DFT results

Compound  Symmetry  Method  Average DOS within approximately ±0.4 eV of the Fermi level [states/eV per atom]
La₂ZnSi  P2₁/m, #11  r2SCAN+rVV10  0.860
TaWMo2C4  P3m1  BLYP  0.353